First-principles data

Q: What does r2SCAN+rVV10 give for the ligand transfer F* + Zn(acac)2 → acac* + ZnF(acac), which hands acac to a top La atom (originally bonded to 9 F) on (0001) LaF₃ (cell area 1.33 nm²)?
A: The d(O–La) of the new bond in the product is 2.63 angstrom.

Task: estimate the ωB97M-V//r2SCAN+rVV10 result for the reaction SiH2Cl* + H* → SiH2* + HCl(g) (elimination from an adsorbed fragment; the group's Cl leaves with the other site's H) at the two atoms of one dimer (Ge-SiH2Cl and Ge-H) on H/Ge(001)-(2×1), H-covered everywhere but the reaction site (surface supercell of 2.56 nm²) (remark: not checked against measurements; a lower path may exist; the path's product lies well above the lowest).
Answer: ΔE‡_rev (adsorbed products) 0.34 eV